Calculated properties

7-cation-layer free-standing (0001) slab of hexagonal wurtzite AlN (P63mc), 2×2 slab, 3 OH⁻ on the positive face and 3 H⁺ on the negative face, 1 In on the Al sublattice per 33 Å² cell, in the outermost cation layer next to the OH⁻-covered face; r2SCAN+rVV10 (remark: this method missed its lab check); In segregation energy relative to the film center, negative when favorable: -1.254 eV per In
a free-standing (-111) film of 6 cation layers cut from monoclinic (P21/c) ZrO2, bare, doped with 2 In for Zr and 1 O vacancy per 44 Å² cell, dopants in the second cation layer; PBEsol on r2SCAN+rVV10 geometries (remark: the same calculation in r2SCAN+rVV10 missed its lab check; includes a move of the O vacancy to the surface); In segregation energy relative to the film center, negative when favorable: -0.277 eV per In